Compound & Space group & System & Theory & Remark & Result & experiment \\
\hline
Mn$_3$Fe$_5$ & Pmm2 & - & DFT-PBEsol & doubtful & net magnetic moment μ 0.0 μ_B/atom & - \\
CsO(110) surface & Cmce & 15.9 Å film & DFT-HSE06 & - & calculated minimum direct band gap 1.974 eV & - \\
ordered Cd$_{0.6}$Hg$_{0.4}$Se(11$\bar{2}$0) surface & R3m & 8.6 Å film & DFT-HSE06 & - & electron affinity (EA) 4.3 eV & - \\
Hf$_3$TaS$_2$Se$_6$ & P2/m & isolated sheet, 1 layer & r2SCAN+D3(BJ) & - & WF 5.0 eV & - \\
SrMgAl2Si2 & P-3m1 & - & PET-MAD-S 1.6 (machine-learned potential) & - & formation energy per atom -0.2 eV per atom & - \\
Ta$_7$Ag & Im$\bar{3}$m & - & SCAN & - & calculated VBM–CBM gap 0.0 eV & - \\
Ti4Ni2P3 & Amm2 & - & optPBE-vdW & doubtful: it includes the strain energy of another functional's geometry & formation energy per atom -1.0 eV per atom & - \\
MnCoCdSi & P4mm & - & MACE-MPA-0 (machine-learned potential) & - & lowest optical phonon frequency at Γ (imaginary shown as negative) 99.77 cm-1 & - \\
ZrIr$_2$Ni & P4/mmm & - & DFT-HSE06 & - & DOS within ~0.4 eV of E$_F$ 0.579 states/eV per atom & - \\
Mg2ScWO6 & R3 & - & DFT-r2SCAN & - & DOS within ~0.4 eV of E$_F$ 0.554 states/eV per atom & - \\
MgCu$_6$Al & P$\bar{6}$m2 & neutral V$_{\mathrm{Cu}}$ center (site 2 of 2), 24-atom cell & DFT-r2SCAN & - & average outward breathing displacement of the defect's nearest neighbours -0.018 angstrom; displacement d$_{max}$ of the most displaced host atom 0.277 angstrom & - \\
LaGa$_3$ & P6$_3$/mmc & Pb$_{\mathrm{Ga}}$ center, 1 in 18 & DFT-HSE06 & - & DOS within ~0.4 eV of E$_F$ 0.234 states/eV per atom & - \\
CdSe & Fm$\bar{3}$m & Bi$_{\mathrm{Se}}$ center, 1 in 16 & DFT-PBEsol & - & DOS within ~0.4 eV of E$_F$ 0.292 states/eV per atom & - \\
W7Ni6 & R-3m & (10-11) surface, 4.1 Å film & DFT-HSE06 & doubtful: it includes the strain energy of another functional's geometry & specific surface energy 3.2 J m⁻² & - \\
ZrTa$_4$Nb$_3$N$_8$ & P3m1 & S$_{\mathrm{N}}$ center (site 6 of 8), 12.5% S & DFT-r2SCAN & - & unit-cell parameter a 3.007 angstrom; lattice parameter c 23.25 angstrom; average nearest-neighbor distance at the 6-coordinate dopant site 2.568 angstrom; change in average atomic volume 5.657 % & - \\
MgNi$_2$Al & P4/mmm & - & mBEEF & doubtful: it includes the strain energy of another functional's geometry & formation energy per atom -0.5 eV per atom & - \\
KAgHfF$_6$ & P312 & neutral He$_{\mathrm{i}}$ center, 27-atom cell, from the pure elements & DFT-r2SCAN & - & defect formation energy 0.1 eV & - \\
Ce2Fe2O3S2 & I4/mmm & (100) surface, 7.8 Å film & DFT-PBEsol & - & WF 3.4 eV & - \\
RbNbOBr4 & C2 & Sr substituting for Rb, 1 in 4 & rVV10 & - & substitutional energy -1.5 eV & - \\
Ba$_3$Sr$_2$Ca & Cmmm & - & DFT-HSE06 & - & DOS within ~0.2 eV of E$_F$ 1.200 states/eV per atom & - \\
SrLa$_2$Sn$_2$(100) surface & P4/mbm & 13.5 Å film & AM05 & - & specific surface energy 1.1 J m⁻² & - \\
Ru$_2$Rh$_2$Co$_3$ & R3m & - & vdW-DF2 & - & net magnetic moment μ 0.8 μ_B/atom & - \\
Hf3Mn2Pd & P4/mmm & (101) surface, 9.0 Å film & DFT-PBEsol & - & DOS within ~0.2 eV of E$_F$ 0.832 states/eV per atom; DOS spin polarization near E$_F$ -24.42 %; maximum site-projected spin moment 3.645 μB & - \\
A15 Ta$_3$Sn & - & Ni$_{\mathrm{Ta}}$ center, 1 in 24 & DFT-HSE06 & - & DOS within ~0.4 eV of E$_F$ 0.633 states/eV per atom & - \\
LiNbO3-type NiTiO$_3$ & - & Sb$_{\mathrm{Ni}}$ center, 1 in 8 & DFT-HSE06 & not the ground state & calculated maximum bandgap in the neighbourhood of the Fermi energy 2.163 eV; calculated energy gap between occupied and unoccupied states 0.000 eV; M$_{tot}$ per cell 13 μB; maximum site-projected spin moment 1.733 μB & - \\
MoAl2 & Cmcm & (001) surface, 7.3 Å film & SCAN+rVV10 & - & WF 4.3 eV & - \\
anti-CdCl2-type Cs$_2$O(11$\bar{2}$0) surface & R$\bar{3}$m & 10.3 Å film & DFT (LDA) & - & ionization potential (IP) 2.6 eV & - \\
pyrite-type RuO$_2$ & - & Cu$_{\mathrm{Ru}}$ center, 1 in 8 & DFT-PBEsol & - & substitutional energy 1.8 eV & - \\
Sc2LiAgHf2Se8 & Imm2 & - & DFT-HSE06 & - & volume 25 A^3/atom & - \\
hexagonal Gd$_2$O$_3$ & P$\bar{3}$m1 & Er$_{\mathrm{Gd}}$ center, 1 in 12 & DFT-HSE06 & doubtful & calculated maximum bandgap in the neighbourhood of the Fermi energy 5.345 eV & undoped Gd2O3 (Ia-3): band gap = 5.3 eV (approximate) \\
ZnSbN & Cm & In substituting for Zn (site 2 of 2), 1 in 10 & HSE06+D3(BJ) & doubtful: the average over energy may be far from the value at the Fermi level itself, and can even change the other way & DOS within ~0.4 eV of E$_F$ 0.131 states/eV per atom & - \\
CsClF2 & C2/m & - & DFT-r2SCAN & doubtful & directionally averaged hole effective mass (harmonic mean) 6.341 m0 & - \\